r²SCAN+rVV10 predicts that an O vacancy near the interface of amorphous HfO2 on monolayer WS2 (5.2 Å into the amorphous HfO2 from interface 1, at a site bonded to 4 Hf) (remark: one site in one model; shallow levels aren't counted; includes a wider rearrangement of the stack; a lower structure may be missing) has a stable net charge for a Fermi energy anywhere between the band edges of the WS$_2$ monolayer of 2 e.